r2SCAN gives an ordered alloy with lithium at a site fraction x = 1/16 on the copper sublattice of copper (Fm-3m) (Cu₁₅Li, no net charge, symmetry Im-3m, stretched along [110], other stresses zero) a length of the most stretched Cu–Li bond at 0% tensile strain of 2.535 angstrom, a length of the most stretched Cu–Li bond at 1% tensile strain of 2.563 angstrom, a length of the most stretched Cu–Li bond at 2.5% tensile strain of 2.604 angstrom, a length of the most stretched Cu–Li bond at 5% tensile strain of 2.671 angstrom, a length of the most stretched Cu–Li bond at 6.2% tensile strain of 2.703 angstrom and a length of the most stretched Cu–Li bond at 7.5% tensile strain of 2.735 angstrom.